Calculated properties

monoclinic HfO2 [P21/c], C on O's site next to C on O's site, charge +2, on the O site with 3 Hf at 2.04 to 2.14 Å, atom: Hf with 5 O at 2.03 to 2.12 Å and 2 C at 2.34 to 2.35 Å, 2.3 Å from the defect / r2SCAN ΔSCF (remark: such values missed their lab check, which had only other elements; the frozen core may make Hf's shifts 10 to 20% too large) / Hf 4f XPS chemical shift relative to the defect-free host 0.53 eV / initial-state component of the hafnium 4f XPS chemical shift, referenced to the defect-free host 0.62 eV / final-state term of the Hf 4f CLS (referenced to the defect-free bulk) -0.09 eV
monoclinic-phase (001) HfO$_{2}$ on top of a-SiO$_{2}$, Hf atom (bonded to 6 O at 1.88 to 2.73 Å; 2.6 Å from the defect's centre; 0.7 Å into the monoclinic HfO2 from the interface) at an O vacancy (charge +2; 2.6 Å into the monoclinic HfO2 from the interface) in a stack / PBEsol ΔSCF on HSE06 geometries (remark: atoms' shifts narrowly missed their lab check; one small model of the interface; the frozen core made Hf's shifts 21% too large in test molecules) / ΔE$_{B}$(Hf 4f) relative to the same atom in the defect-free system 0.61 eV / initial-state Hf 4f binding energy shift relative to the same atom in the defect-free structure 0.55 eV / Hf 4f ΔBE, final-state part (with defect minus without, same atom) 0.06 eV
(010)-oriented monoclinic HfO$_{2}$ between two (001)-oriented TiN electrodes with O added at an areal density of 3.7 nm⁻², Hf atom (bonded to 6 O at 2.06 to 2.19 Å; 2.6 Å from the defect's centre; 2.9 Å into the monoclinic HfO2(010) from the electrode's outer plane) at interstitial H (2.2 Å into the monoclinic HfO2(010) from the electrode's outer plane) in a stack / LAK ΔSCF on r2SCAN geometries (remark: atoms' shifts narrowly missed their lab check; one small model of the interface; a final state screened by an electron from the metal, up to 1 eV under the poorly screened one; the shift's zero is unsure by a few tenths of an eV; the frozen core made Hf's shifts 21% too large in test molecules) / Hf 4f CLS vs. the average BE 3–5.5 Å from the metal in defect-free m-HfO$_{2}$(010) 0.22 eV
bilayer of a-HfO$_{2}$ on top of a-Al$_{2}$O$_{3}$, Hf atom (bonded to 5 O at 2.02 to 2.34 Å and 1 Hf at 3.43 Å; 1.9 Å from the defect's centre; 2.2 Å into the amorphous HfO2 from the interface) at an O vacancy (charge 0; 3.1 Å into the amorphous HfO2 from the interface) in a stack / HSE06 ΔSCF (remark: atoms' shifts narrowly missed their lab check; one small model of the interface; the frozen core made Hf's shifts 21% too large in test molecules) / ΔE$_{B}$(Hf 4f) relative to the same atom in the defect-free system -0.03 eV